Calculated properties

When PCl3 adsorbed on bare monoclinic ZrO2(-111) (coverage 0.75 per nm², intact) is calculated with r²SCAN+rVV10 (remark: at best metastable, as a reacted form is lower in r2SCAN+rVV10), the minimum Cl-Zr distance between adsorbate Cl and surface Zr is 2.68 Å, the minimum P-O distance between adsorbate P and surface O is 1.70 Å and the maximum change in P–Cl bond length upon adsorption is 0.254 Å.